{"compound": "HgNa4P2", "space_group": "R-3m, #166", "system": "+1.5% uniaxial strain along [0001], other dimensions held", "method": "DFT (PBEsol)", "mean distance to the closest neighbouring atom [Å]": 2.704, "shortest bond length from Hg to its first coordination sphere [Å]": 2.395, "longest center-to-vertex distance in the Hg coordination polyhedron [Å]": 2.395}
{"compound": "TiZrSe4", "space_group": "P2/m, #10", "system": "-2% biaxial strain in the (001) plane", "method": "DFT-LDA", "DOS near EF (about ±0.2 eV) [states/eV per atom]": 0.244, "elastic strain energy [meV per atom]": 5.565, "mean in-plane stress (negative in compression) [GPa]": -2.102}
{"compound": "TiZr3O8", "space_group": "P-43m, #215", "method": "LAK", "cell volume per atom [Å^3/atom]": 11.2}
{"compound": "MnFe2", "space_group": "C2/m, #12", "method": "DFT-LDA", "total magnetic moment per atom [μ_B/atom]": 0.00}